compound & method & remark & hopping barrier on the upper terrace [eV] & hopping barrier along the step's foot [eV] & barrier for descending the step by a hop, from its upper edge [eV] & Ehrlich-Schwoebel barrier by a hop (descent saddle less terrace saddle) [eV] & barrier for descending the step by exchange, from its upper edge [eV] & Ehrlich-Schwoebel barrier by exchange (descent saddle less terrace saddle) [eV] \\
\hline
Ti/Pd(111) (single adatom, B step, triangular microfacet) & r2SCAN+rVV10 & this method missed its lab check on barriers; the adatom is metastable, as it's lower once it enters or rearranges the surface; the slab's magnetism may be an artefact & 0.103 & 0.301 & 1.205 & 1.102 & 0.140 & 0.037 \\